Simulation summary

orthorhombic Ti5Hf2N7 in Immm, #71, -3.6% biaxial strain in (001), no Poisson relaxation | GFN1-xTB (tight binding) | energy relative to the unstrained cell: 41.68 meV/atom | mean in-plane stress, positive in tension: -23.20 GPa
B2 cobalt aluminide in Pm-3m, #221 | revTPSS | magnetic moment: 0.00 μB/atom